Q: What does r2SCAN+D4 give for ordered Hg$_{0.5}$Cd$_{0.5}$O in C2/m?
A: The ρ$_{calc}$ is 9.29 g cm⁻³ and the energy above the lowest-energy combination of other phases is -15 meV per atom.

Task: estimate the r2SCAN+rVV10 result for RbAgCd$_{3}$Te$_{4}$ (rubidium silver cadmium telluride) in Cm.
Answer: total magnetic moment per atom 0.00 μB/atom

Q: What does r²SCAN give for Pd$_{3}$In intermetallic in P6$_{3}$/mmc?
A: The minimum eigenvalue of the electron-phonon resistivity tensor ρ$_{e}$-ph at room temperature is 10.00 uOhm cm, the resistivity anisotropy ρ$_{max}$/ρ$_{min}$ is 1.42, the electrical resistivity due to phonon scattering at 77 K, calculated with Ziman's formula and the r2SCAN functional is 2.36 uOhm cm, the phonon-limited temperature coefficient of resistivity α (r2SCAN, 300 K) is 0.349 % per K, the r2SCAN Drude scattering time τ at room temperature is 23.2 fs and the unscreened plasma frequency ω$_{p}$ from the r²SCAN functional is 4.12 eV.

Task: estimate the r²SCAN result for Na$_{2}$Te$_{5}$ (sodium telluride) in P$\bar{1}$.
Answer: high-frequency dielectric constant 17.12

Q: What does r2SCAN+rVV10 give for MgMnI$_{6}$ (magnesium manganese iodide) in R3?
A: The volume per atom is 35.2 Å³/atom.

Task: estimate the PBEsol result for MgGaSn intermetallic in F$\bar{4}$3m.
Answer: formation enthalpy 0.04 eV atom⁻¹

Q: What does PBEsol give for Li$_{2}$Tl intermetallic in Cmcm?
A: The minimum eigenvalue of the electron-phonon resistivity tensor ρ$_{e}$-ph at room temperature is 13.32 uOhm cm, the resistivity anisotropy ρ$_{max}$/ρ$_{min}$ is 1.82, the ρ$_{ph}$(77 K) from Ziman's resistivity formula is 3.41 uOhm cm, the phonon-limited TCR at room temperature is 0.36 % per K, the Drude scattering time τ at room temperature is 8.5 fs and the plasma frequency (PBEsol) is 5.66 eV.

Task: estimate the r²SCAN result for ordered Hf$_{0.5}$Ti$_{1.5}$Sn in P$\bar{6}$m2.
Answer: volume per atom 19.0 Å³/atom

Task: estimate the r²SCAN result for ScAu$_{2}$Bi intermetallic in P4/mmm.
Answer: formation enthalpy -0.42 eV atom⁻¹

Q: What does r2SCAN+rVV10 give for HfBCl in R3m?
A: The volume per atom is 15.0 Å³/atom.

Q: What does r²SCAN give for ThIrSi (thorium iridium silicide) in P$\bar{6}$m2?
A: The ρ$_{calc}$ is 12.00 g cm⁻³, the cohesive energy is 6.95 eV atom⁻¹ and the Fermi-level density of states is 0.827 per eV per atom.

Q: What does r²SCAN give for LiSbO3 in R3c?
A: The high-frequency dielectric constant is 3.92, the lowest Γ-point optical vibrational wavenumber is 213 cm^-1, the highest phonon frequency at Γ with the non-analytical term correction is 826 cm^-1, the lowest polar phonon frequency is 215 cm^-1 and the static birefringence is 0.83.

Task: estimate the r²SCAN result for TaNbSe2Cl2 in Pmn21.
Answer: volume per atom 22.0 Å³/atom

Q: What does r2SCAN+D4 give for Li3YBi2Se2S4 in C2/m?
A: The volume per atom is 21.9 Å³/atom.

Task: estimate the r2SCAN, for the best-conducting or the mean polarisation result for half-Heusler MgCuSb in F$\bar{4}$3m (remark: above a zero of ε1 at 0.60 eV that is too damped to count).
Answer: E$_{pl}$ of the lowest plasmon mode (best-conducting or average polarization) 14.98 eV

Task: estimate the r2SCAN+rVV10 result for NaLiBeI$_{4}$ (sodium lithium beryllium iodide) in I$\bar{4}$.
Answer: ρ$_{calc}$ 3.83 g cm⁻³ and cohesive energy 2.83 eV atom⁻¹